Computed values

interstitial-type H defect near the boundary of non-crystalline HfO2 on non-crystalline Al2O3, z = 2.7 Å into a-HfO2 (z = 0 at interface 1), nearest bonded atoms 1 O at q = +1 and 2 Hf at q = -1
functional: r2SCAN meta-GGA
remark: one site in one model; a metastable level in HSE06; the H stays a proton, with its electrons on the stack's own atoms; the same calculation in HSE06 missed its lab check
thermodynamic transition level ε(0/-1) relative to the valence band maximum of amorphous HfO2: 1.40 eV

MgO (Fm-3m, #225), F_O–F_O complex, q = 0
functional: r2SCAN meta-GGA
remark: such values missed their lab check, which had only other elements; the frozen core may make Mg's shifts 10 to 20% too large
initial-state EB(defective) − EB(pristine) for Mg 2p, averaged over 2 atoms 1.5 Å from the defect center: -0.29 eV
initial-state EB(defective) − EB(pristine) for Mg 2p, averaged over 2 atoms 2.5 Å from the defect center: 0.30 eV
initial-state EB(defective) − EB(pristine) for Mg 2p, averaged over 2 atoms 2.7 Å from the defect center: 0.28 eV
initial-state EB(defective) − EB(pristine) for Mg 2p, averaged over 4 atoms 3.5 Å from the defect center: 0.09 eV

bare Co(0001) slab, intact adsorbed benzotriazole, adsorbed at a surface density of 1.19 × 10¹⁴ per cm²
functional: r²SCAN on r²SCAN+rVV10 geometries
Φ_(surface+adsorbate): 3.64 eV

amorphous In-Zn oxide (In:Zn = 2:1), O atom (bonded to 2 In and 2 Zn at 1.93 to 2.24 Å), defect-free, quenched sample 6
functional: HSE06 on r²SCAN geometries
remark: such values missed their lab check; a learned potential made the glass
nuclear quadrupole coupling constant C_Q of ¹⁷O: 3.93 MHz

C (Fd-3m, #227), Si_C–V_C complex, overall spin moment 2 μB when the defect charge is 0, 1 μB when it is -1
functional: r2SCAN meta-GGA
generalized coordinate change ΔQ, charge states 0/-1: 0.21 amu^½ Å
largest atom displacement on changing charge state, 0/-1: 0.03 angstrom

amorphous InGaZnO4 with 6.9 OH per nm², band of the antisymmetric C-H stretch of CH3 bonded to C (mixed with the antisymmetric C-H stretch of CH2 bonded to C and Zn; 3 modes per cell) at the reacting site after the step O-H* + ZnEt2 → O-ZnEt* + C2H6, 1.2 nm² cell
functional: rev-vdW-DF2
remark: one small patch, and a learned potential made the glass; the product may have lower forms
mean bond distance of the stretching bonds: 1.103 angstrom

α-cristobalite SiO2(101) surface with a single-silanol density of 4.9 nm⁻², reaction O-H* + SbI3 → O-SbI2* + HI (first ligand exchange), 1.63 nm² simulation cell
functional: transition-state theory on HSE06-D3(BJ)//r²SCAN+rVV10
remark: r2SCAN+rVV10 missed its lab check on barriers; a higher saddle may lie on the way; the products lie above the transition state
common logarithm of the barrier-crossing frequency per free site, in s⁻¹, from the gas at 1 Torr and 200 °C: 0.4
common logarithm of the barrier-crossing frequency per free site, in s⁻¹, from the gas at 1 Torr and 300 °C: 0.2
common logarithm of the barrier-crossing frequency per free site, in s⁻¹, from the gas at 1 Torr and 400 °C: 0.1
log10 of the rate coefficient in s⁻¹ for crossing the barrier out of the adsorbed state at 100 °C: 0.4
log10 of the rate coefficient in s⁻¹ for crossing the barrier out of the adsorbed state at 200 °C: 2.9
log10 of the rate coefficient in s⁻¹ for crossing the barrier out of the adsorbed state at 300 °C: 4.4

formation of RhCl2* and Cl* from RhCl3* on the Al/Rh-terminated RhAl(110) slab with H preadsorbed at an areal density of 11.9 nm⁻², periodic surface cell of 1.01 square nanometres
functional: RPBE//rev-vdW-DF2
ETS(covered) − ETS(clean), both relative to the gas phase: 0.41 eV

α-Al2O3 (R-3c), Cl on O's site next to N on O's site, in its lowest form at each charge
functional: DD-r²SCAN
remark: not checked against measurements
(2+/+) CTL above the VBM: 1.89 eV
pressure dependence of the (+2/+1) level above EV, d(ET − EV)/dP: -4 meV/GPa
pressure dependence of the (+2/+1) level depth below EC, d(EC − ET)/dP: 54 meV/GPa

RuSi (Pm-3m, #221), vacancy-assisted Re migration, substitutional on the Ru site, paired with a Ru vacancy, chemical potentials limited by the elemental phases or spontaneous vacancy formation, competing compounds neglected
functional: r2SCAN meta-GGA
remark: this method missed its lab check; diffusion in real samples may be far faster
Ea for diffusion, equilibrium cv, Ru-rich: 5.65 eV
Ea for diffusion, equilibrium cv, Si-rich: 5.38 eV

a-Si2N2O slab carrying 1.7 NH2, 3.4 OH and 3.4 NH per nm² of surface, etch step (*NH)(*O)SiF2 + HCl(g) → (*NH)SiClF2 + *OH (HCl breaking the Si-O back bond; once the site has reacted with 1 HF), at the Si initially bonded to F at 1.58 and 1.60 Å, O at 1.62 Å and N at 1.68 Å, breaking its 1.62 Å bond, 1.18 nm² cell
functional: RPBE//r²SCAN+rVV10
remark: r2SCAN+rVV10 missed its lab check on barriers; a higher saddle may lie on the way; its edge-sharing tetrahedra may be unusually reactive; one patch of a glass that a learned potential made; one site of one small amorphous model; the saddle covers only a later part of the step; the surface is metastable, as it has a lower form
relative TS energy (separated reactants = 0): 1.74 eV

otherwise H-terminated 4H-SiC(11-20), reaction F* + H* → HF(g) (recombinative desorption) at two bonded surface atoms (Si-F and C-H), computational cell spanning 1.07 nm^2
functional: RPBE//r²SCAN+rVV10
remark: not checked against measurements
reaction energy to the separated products: 3.84 eV
ΔEr to the adsorbed state, before desorption: 3.45 eV
E_des of the gas-phase product: 0.38 eV

missing oxygen atom in amorphous In-Ge oxide with an In-to-Ge atomic ratio of 5:1, average over sites
functional: HSE06 hybrid DFT
remark: a learned potential made the glass; probably too shallow; leaves out levels buried in the valence band, so may be too shallow; some of its traps are shallow in r2SCAN, and may ionise in a larger cell
Ed − EC (filled KS defect level), q = 0: -1.08 eV

thermal ALD of Ir on Ir(111) using Ir(CH2CHCH2)3 and CH3OH, doses: 10 Pa for 2 s then 100 Pa for 10 s, with 5 s purges
functional: a mean-field microkinetic model on RPBE//rev-vdW-DF2 (worse than guessing on published processes)
remark: this model missed its lab check; the precursor already loosens a ligand as it lands; the model has no sink for the precursor's carbon, so any that stays limits growth; no growth of Ir, with solid C favoured; that may be false, as this functional puts deposition too far uphill
net growth per cycle of iridium at a deposition temperature of 400 °C: 0.00 atoms/nm²

amorphous 2:1:3 indium-gallium-zinc oxide, O atom (bonded to 2 In and 2 Zn; to 1 In and 3 Zn without the defect; 2.80 Å from the defect) at interstitial H (charge -1; as H on metal; nearest metals Zn at 1.7 Å, Zn at 1.7 Å, Zn at 2.6 Å, Zn at 2.7 Å and Zn at 3.0 Å)
functional: r2SCAN meta-GGA
remark: such values missed their lab check; a learned potential made the glass; usually not the lowest form at this charge; includes a lasting rearrangement of the glass
nuclear quadrupole coupling constant C_Q of ¹⁷O: 1.48 MHz
quadrupolar asymmetry: 0.68

InP(110) (clean surface), F atom (bonded to In of the surface) of reacted NF3 (split into N (on In and P), 2 × F (on P) and F (on In)), adsorbed at a surface density of 0.68 × 10¹⁴ per cm²
functional: r²SCAN on r²SCAN+rVV10 geometries
remark: other products may be lower
ground-state partial charge on F from Bader analysis: -0.74 e
Bader charge of F with the core hole (hole charge included): 0.00 e
ΔN_Bader of the adsorbate (core-hole state minus ground state, overestimates charge transfer): 0.25

surface-fluorinated (-111)-oriented monoclinic HfO2 (fluorine areal density 18.3 nm⁻²), Cl atom (bonded to Ta; Cl-Ta 2.26 Å; one of 2 alike) of intact adsorbed TaCl5, adsorbed at a surface density of 0.76 × 10¹⁴ per cm²
functional: HSE06 ΔSCF on r²SCAN+rVV10 geometries
remark: its lab check passed, but had no case like this; the surface is metastable, as it has a lower form; partly dissociated, with a bond stretched by over 18%; a bond of the surface opens
Cl 2p3/2 BE (vs. E_vac of the adsorbate-free surface, one-point calibration to experiment): 206.57 eV

amorphous gallium zinc oxide with an atomic Ga:Zn ratio of 2:1, 48 Ga atoms, pristine structure from quench run 3
functional: HSE06 on r²SCAN geometries
remark: such values missed their lab check; a learned potential made the glass
mean absolute C_Q(⁷¹Ga) (all sites): 15.6 MHz
mean absolute ⁷¹Ga C_Q of the 37 GaO4 sites: 15.5 MHz
mean absolute ⁷¹Ga C_Q of the 11 GaO5 sites: 15.6 MHz

amorphous gallium zinc oxide with an atomic Ga:Zn ratio of 1:1, O atom (bonded to 1 Ga and 3 Zn; 2.82 Å from the defect) at an O vacancy holding one H (charge +1; as H on metal; the missing O was bonded to 2 Ga and 1 Zn; nearest metals Ga at 1.5 Å, Ga at 2.1 Å, Zn at 2.3 Å, Ga at 3.3 Å and Ga at 3.4 Å)
functional: r2SCAN meta-GGA
remark: not checked against measurements; a learned potential made the glass; without the cell's charged background, about 0.2 eV higher per unit of positive charge; with the core hole its sign may differ
initial-state ΔBE(O 1s) vs. the O mean in the defect-free film: 0.07 eV
change in the atom's initial-state O 1s binding energy on introducing the defect: 0.06 eV

(2×2)-O/Ru(0001), 0.25 ML in hcp hollow sites, band of the rock of CH3 bonded to Si (the highest in wavenumber of 3 such; 3 modes per cell) at the reacting site after the step SiMe3(NMe2) → SiMe3* + NMe2*, slab model with a cell area of 1.0 nm²
functional: rev-vdW-DF2
remark: not checked against measurements; the product may have lower forms
IR intensity per cell with the field normal to the surface: 70 km/mol

argon diffusion along the Σ5 (210)[001] symmetric tilt grain boundary in fcc rhodium
functional: DFT (PBEsol)
remark: the same calculation in r2SCAN missed its lab check; may depend on the cell's width
activation energy for migration of the Ar interstitial or interstitialcy along [1-20]: 1.49 eV

the gas-phase ion-pair formation e⁻ + AlCl2(NMe2) → AlCl2⁻ + NMe2⁺ (rearranged) + e⁻
functional: r²SCAN-D4//ωB97X-D3(BJ)
remark: not checked against measurements
minimum energy thermochemically required for the reaction at 0 K: 7.59 eV

bare (110)-oriented RuO2 surface, ordered monolayer of the thiol C8H18S (R-SH → RS* + H*, R = octyl, H* on a surface anion), grafting density 2.55 molecules/nm², 1 per simulation cell
functional: rev-vdW-DF2
remark: this kind of calculation missed its lab check; r2SCAN+rVV10's magnetism here may be an artefact; such changes were mostly too negative; without spin, though the layer may be magnetic
overlayer-induced change in work function ΔW: -0.85 eV

second intermediate in the aqueous cleavage of the Si-C bond of Si(OH)2F-CH3 (a cluster model of a low-k organosilicate) by NH2O⁻, 3 further explicit waters, etchant at 1 mol/L, associative path; at this point: adduct
functional: ωB97M-V/SMD//B3LYP-D4
Si(central)–C(leaving) Wiberg index: 0.70
q_IAO(central Si): 1.75 e
IAO atomic charge on the departing C atom: -0.90 e

amorphous 1:4:1 indium-gallium-zinc oxide, O atom (bonded to 1 In, 1 Ga and 1 Zn; 3.44 Å from the defect) at an O vacancy (charge +2; the missing O was bonded to 1 In, 1 Ga and 1 Zn; nearest metals Zn at 2.2 Å, In at 2.4 Å, Ga at 2.7 Å, Ga at 3.2 Å and Ga at 3.8 Å)
functional: LAK on r²SCAN geometries
remark: such values missed their lab check; a learned potential made the glass
nuclear quadrupole coupling constant C_Q of ¹⁷O: 5.55 MHz

the reaction Pt(CH3)3Cp(g) + 23 O3(g) → Pt(s) + 8 CO2(g) + 23 O2(g) + 7 H2O(g)
functional: r²SCAN+rVV10//rev-vdW-DF2
remark: this method missed its lab check, putting depositions too far uphill
reaction energy from total electronic energies: -90.31 eV
Gibbs free energy of reaction at 200 °C and 1 bar partial pressure of each gas: -99.29 eV
Gibbs free energy of reaction at 300 °C and 1 bar partial pressure of each gas: -101.26 eV
Gibbs free energy of reaction at 400 °C and 1 bar partial pressure of each gas: -103.17 eV

missing O atom with S added, near the boundary of amorphous HfO2 on amorphous InGaZnO4, at a depth of 0.8 Å in amorphous InGaZnO4 from interface 1
functional: TASK
remark: one site in one model; shallow levels aren't counted; the passivant doesn't stay bonded at the defect; includes a wider rearrangement of the stack; a more oxidized form may be more stable
stable charge state at the VBM of amorphous InGaZnO4: 6 e

single-layer PtSe2 capped with an oppositely oriented MgCl2 monolayer in the AbC AcB arrangement, site order bottom to top, uppercase = anion, coherently strained layers
functional: optB86b-vdW
remark: not checked against measurements
electrostatic potential step Δφ across the slab (vacuum above minus below): 202.7 mV
rigid-layer shear mode frequency: 17.4 cm^-1
interlayer breathing mode of rigid layers: 33.2 cm^-1

the aqueous cleavage of the Si-O bond of Si(CH2OH)(OH)2-OSiH3 (a cluster model of a low-k film or a silane's monolayer) by HF2⁻, 3 further explicit waters, etchant at 1 mol/L, associative path
functional: ωB97M-V/C-PCM//B3LYP-D4
remark: this method missed its lab check
ΔGRC relative to isolated reactants (T = 25 °C): 8.3 kJ/mol
ΔG of TS1 for Si-F bond formation at 25 °C with respect to the separate reactants: 36.8 kJ/mol
free energy ΔG of the reaction intermediate referenced to infinitely separated reactants (adduct, 25 °C): 23.4 kJ/mol
ΔG(TS2, Si–O cleavage + H transfer) vs. separated reactants at 25 °C: 40.0 kJ/mol
G(product complex) − G(separated reactants) at 25 °C: 16.4 kJ/mol

amorphous HfSiO4, reaction Hf-O + HBr → Hf-Br + H-O of one molecule with one Hf-O bond, at one 1.95 Å bond picked for a low product, with the attacked Hf bonded to 6 O, and the leaving O to 2 Hf at an angle of 107° to the bond
functional: r²SCAN+rVV10
remark: a learned potential made the glass; other bonds change too; the molecule splits at another bond first; the attacked bond doesn't fully break
ZPE(products) − ZPE(free reactant molecule) − ZPE(empty glass): 0.14 eV

YCoSi2 (Cmcm, #63)
functional: LAK
remark: not checked against measurements
specific Sharvin conductance, (001) plane: 0.745 ×10¹⁵ S/m²
specific Sharvin conductance, (100) plane: 0.622 ×10¹⁵ S/m²
specific Sharvin conductance, (010) plane: 0.310 ×10¹⁵ S/m²
specific Sharvin conductance, (110) plane: 0.611 ×10¹⁵ S/m²
specific Sharvin conductance, (101) plane: 0.693 ×10¹⁵ S/m²
specific Sharvin conductance, (011) plane: 0.730 ×10¹⁵ S/m²

O interstitial in amorphous In-Ga-Zn-O (In:Ga:Zn = 4:2:3), at a site where it rests at charge 0 as a peroxide ion, with O bonded to In at 2.14 Å, In at 2.25 Å, In at 2.34 Å, and O bonded to In at 2.15 Å
functional: DD-PBE0
remark: a learned potential made the glass; not checked against measurements, and a related check on crystals missed; a single hole may be bound too weakly; one site in one model; includes a lasting rearrangement of the glass
effective U of the defect: -0.79 eV